First-principles data

- Ge1 Ni2 P1 in Pbcm: r²SCAN average Bader volume of Ni 10.9 Å³, average Bader volume of Ge 15.3 Å³, average Bader volume of P 14.9 Å³
- In2 La3 Mg3 Pt1 in P-62m: r²SCAN average Bader volume of La 26.3 Å³, average Bader volume of Mg 9.9 Å³, average Bader volume of Pt 47.1 Å³, average Bader volume of In 44.2 Å³